Bi₄Al₂S₉ (#165), (0001) surface by r2SCAN+rVV10 -> surface energy per unit area 0.3 J/m²